DFT results

## product complex of the gas-phase protolysis Ir(CH2CHCHCH2)Cp + CH3OH → Ir(CH2CHCHCH2)(CH3O) + CpH, spin multiplicity 1
r2SCAN-D4//ωB97X-D3(BJ) results
remark: not checked against measurements
enthalpy at 298 K relative to the separated reactants: 51.8 kJ/mol

## the product complex of the gas-phase ligand exchange WH2(O)F2 + AlH3 → WH3(O)F + AlH2F, singlet
PW6B95-D3(BJ)//ωB97X-D3(BJ) (ωB97X-V for some structures) results
remark: not checked against measurements
enthalpy at 298 K relative to the separated reactants: -241.0 kJ/mol

## post-reaction complex of the ligand exchange HfF4 + SiH2I2 → HfF3I + SiH2FI in the gas phase, spin multiplicity 1
ωB97M-V//ωB97X-D3(BJ) results
remark: not checked against measurements
enthalpy at 298 K relative to the separated reactants: -53.4 kJ/mol

## intermediate of the gas-phase oxidative addition Ir(EtCp)(CO) + SiH2Cl2 → IrH(SiHCl2)(EtCp)(CO), triplet electronic state, with both the bonds the reaction breaks and those it forms
ωB97M-V//ωB97X-D3(BJ) results
remark: not checked against measurements; strong spin-orbit coupling is left out
enthalpy at 298 K relative to the separated reactants: -17.1 kJ/mol

## the product complex of the gas-phase ligand exchange Hf(N(CH3)2)3Cp + Al(CH3)3 → Hf(N(CH3)2)2(CH3)Cp + Al(N(CH3)2)(CH3)2, singlet
ωB97M-V//ωB97X-D3(BJ) results
remark: not checked against measurements
enthalpy at 298 K relative to the separated reactants: -139.1 kJ/mol

## the reactant complex of the gas-phase ligand exchange HfHI3 + AlH3 → HfH2I2 + AlH2I, singlet
PBE0-D3(BJ)//ωB97X-D3(BJ) results
remark: not checked against measurements
enthalpy at 298 K relative to the separated reactants: -178.0 kJ/mol

## the reactant complex of the gas-phase protolysis Hf(CH3O)(NH2)3 + NH3 → Hf(NH2)4 + CH3OH, singlet
PW6B95-D3(BJ)//ωB97X-D3(BJ) results
remark: not checked against measurements
enthalpy at 298 K relative to the separated reactants: -48.2 kJ/mol

## product complex of the gas-phase reaction Ru(C2H5)Cp(CO)2 + SiH(OSiH3)3 → RuH(C2H5)(CO)2 + Si(OSiH3)3(cyclo[CHCHCHCHCH]), singlet; second reactant: a molecular model of a hydride; surface modeled: silica
PBE0-D3(BJ)//ωB97X-D3(BJ) results
remark: not checked against measurements
enthalpy at 298 K relative to the separated reactants: 68.0 kJ/mol

## pre-reaction complex for the gas-phase abstraction reaction Pt(CH3)2(CO)2 + O → Pt(CH2)(CH3)(CO)2 + OH, S = 1
PBE0-D3(BJ)//ωB97X-D3(BJ) results
remark: not checked against measurements
enthalpy at 298 K relative to the separated reactants: -44.5 kJ/mol

## the reactant complex of the gas-phase protolysis SiF4 + HN(CH3)2 → SiF3N(CH3)2 + HF, singlet
r2SCAN-D4//ωB97X-D3(BJ) results
remark: not checked against measurements
enthalpy at 298 K relative to the separated reactants: -57.4 kJ/mol

## reactant complex of the gas-phase protolysis Ir(hfac)(CO)2 + HCOOH → Ir(HCOO)(CO)2 + Hhfac, singlet; Hhfac: hexafluoroacetylacetone (enol), hfac: hexafluoroacetylacetonate
PBE0-D3(BJ)//ωB97X-D3(BJ) results
remark: not checked against measurements
enthalpy at 298 K relative to the separated reactants: 4.1 kJ/mol

## reactant complex of the gas-phase protolysis SiH(N(CH3)2)3 + HCOOH → SiH(N(CH3)2)2(OCHO) + HN(CH3)2, spin multiplicity 1
PW6B95-D3(BJ)//ωB97X-D3(BJ) results
remark: not checked against measurements
enthalpy at 298 K relative to the separated reactants: -40.7 kJ/mol

## reactant complex (RC) for the ligand-exchange reaction YCl3 + SiH3N(CH3)2 → Y(N(CH3)2)Cl2 + SiH3Cl in the gas phase, spin multiplicity 1
PBE0-D3(BJ)//ωB97X-D3(BJ) results
remark: not checked against measurements
enthalpy at 298 K relative to the separated reactants: -139.6 kJ/mol

## post-reactive complex in the gas-phase reaction of TiH3I with H2 to give TiH4 and HI, spin multiplicity 1
ωB97M-V//ωB97X-D3(BJ) results
remark: not checked against measurements
enthalpy at 298 K relative to the separated reactants: 155.9 kJ/mol

## the reactant complex of the gas-phase abstraction RhH(CO)4 + CF3 → Rh(CO)4 + CHF3, doublet
r2SCAN-D4//ωB97X-D3(BJ) results
remark: not checked against measurements
enthalpy at 298 K relative to the separated reactants: -3.3 kJ/mol

## post-reactive complex in the gas-phase reaction of Rh(CH2CHCH2)3 with HBr to give Rh(CH2CHCH2)2Br and CH3CHCH2, spin multiplicity 1
ωB97M-V//ωB97X-D3(BJ) results
remark: not checked against measurements
enthalpy at 298 K relative to the separated reactants: -124.6 kJ/mol